Computed values

unsupported (111) nanosheet comprising 3 cationic layers of m-Hf<sub>0.5</sub>Zr<sub>0.5</sub>O<sub>2</sub> (P21/c), bare, with alternating planes of hafnium and zirconium | r²SCAN+rVV10 (remark: not checked against measurements; the k-mesh can miss a band edge) | EA (bulk band edge, mean of both faces): 3.02 eV
unsupported (-101) nanosheet comprising 8 cationic layers of m-HfO<sub>2</sub> (P21/c), O → 2 Cl substitution, 1 per 35 Å² on each side | r²SCAN+rVV10 (remark: not checked against measurements; the k-mesh can miss a band edge) | EA (bulk band edge, mean of both faces): 4.43 eV
slab model of the orthorhombic Pca21 ZrO<sub>2</sub> (111) surface (free-standing, 5 cation layers), polar c axis, 1 O²⁻ moved from the negative face to the positive face per 1×2 surface supercell of 92 Å² | one-shot HSE06 on r²SCAN+rVV10 orbitals and geometries (remark: not checked against measurements; the k-mesh can miss a band edge) | E<sub>vac</sub> − E<sub>CBM</sub>(bulk) at the positive polar face: 2.52 eV | E<sub>vac</sub> − E<sub>CBM</sub>(bulk) at the negative polar face: 2.23 eV